First-principles data

With r2SCAN+rVV10, we obtain for polar orthorhombic HfO2 with both Sn substitution (6.25% of cation sites) and uncompensated O-site vacancies (3.12% of O sites) (0 GPa, Hf30Sn2O62 quasirandom supercell, single configuration) a mean Sn charge state from Bader partitioning, positive for electron loss of 1.45 e, a mean Hf charge state from Bader partitioning, positive for electron loss of 2.72 e and a mean O charge state from Bader partitioning, positive for electron loss of -1.36 e.
With r2SCAN, we obtain for amorphous Sn-Zn-O (Sn:Zn = 1:2) (remark: a learned potential made the glass; not checked against measurements) a mean Bader partial charge of tin of 2.53 e, a mean Bader partial charge of zinc of 1.32 e and a mean Bader partial charge of oxygen of -1.29 e.
With r2SCAN+rVV10, we obtain for Sn-doped antipolar orthorhombic Pbca ZrO2 with 37.5% of the cation sites occupied by Sn (0 GPa, Zr20Sn12O64 quasirandom supercell, single configuration) a mean Sn charge state from Bader partitioning, positive for electron loss of 2.60 e, a mean Zr charge state from Bader partitioning, positive for electron loss of 2.69 e and a mean O charge state from Bader partitioning, positive for electron loss of -1.33 e.
Calculations on Sn-doped antipolar orthorhombic Pbca Hf0.5Zr0.5O2 with 37.5% of the cation sites occupied by Sn (0 GPa, Sn12Hf10Zr10O64 quasirandom supercell, single configuration) with r2SCAN+rVV10 yield a mean Sn charge state from Bader partitioning, positive for electron loss of 2.60 e, a mean Hf charge state from Bader partitioning, positive for electron loss of 2.73 e, a mean Zr charge state from Bader partitioning, positive for electron loss of 2.69 e and a mean O charge state from Bader partitioning, positive for electron loss of -1.33 e.